La2Zn2Al4SiGe (space group No. 38) was studied in PET-OMAD-S (machine-learned potential), where its formation energy per atom equals -0.43 eV atom⁻¹.

Within MACE-MPA-0 (machine-learned potential), V5Ge (space group No. 65) is found to have a formation energy per atom of -0.18 eV atom⁻¹.

Within DFT (PBEsol), PdNi2Ge4 (space group No. 166) is found to have a formation energy per atom of -0.32 eV atom⁻¹.

Within PET-OMat-S (machine-learned potential), Al3PAsSb (space group No. 21) is found to have a formation energy per atom of -0.37 eV atom⁻¹.